Compound & Symmetry & Functional & V/N [Å3/atom] \\
\hline
HfSn2GeO8 & Cmmm & r2SCAN & 11 \\